Simulation summary

1. a-In–Ga–Zn–O with cation ratio In:Ga:Zn = 1:4:1, O atom (bonded to 1 In, 1 Ga and 1 Zn; 3.89 Å from the defect) at an O vacancy holding one H (charge -1; as H on metal; the missing O was bonded to 1 In, 1 Ga and 2 Zn; nearest metals Zn at 1.9 Å, Zn at 2.0 Å, Ga at 2.2 Å, In at 2.2 Å and Ga at 3.4 Å): DFT (r2SCAN) (remark: not checked against measurements; a learned potential made the glass; metals trap two of the electrons, and in HSE06 such forms are almost never as stable as charge +1; includes a lasting rearrangement of the glass; without the cell's charged background, about 0.2 eV higher per unit of positive charge; with the core hole its sign may differ) initial-state contribution to the O 1s binding energy shift from the average over O atoms in the defect-free film -0.57 eV, initial-state chemical shift of the O 1s XPS binding energy from the same atom's defect-free value -0.19 eV
2. subsurface interstitial P under the Mo(110) surface, 1.8 P atoms/nm², most stable site 2.15 to 4.3 Å deep: rev-vdW-DF2 (remark: in this small cell a structure with slid planes lies lower) wavenumber ν̃ of the lowest of three localised phosphorus vibrations in a static lattice 351 1/cm, middle of the three vibrational frequencies of P (host atoms fixed) 419 1/cm, ν_max(P) (highest of 3 modes, fixed host) 616 1/cm